DFT results

Q: What does r²SCAN+rVV10 give for a surface Rh atom (bonded to 9 Rh, and to Cl of the adsorbate; level with the adsorbate-free surface's top heavy atom; one of 6 alike) beside intact adsorbed MoOCl4 on bare Rh(111) (coverage 1.01 per nm²) (remark: at best metastable, as a reacted form is lower)?
A: The shortest bond length Rh-Rh is 2.64 Å, the longest bond length Rh-Rh is 2.72 Å and the bond length Rh-Cl (to the adsorbate) is 2.47 Å.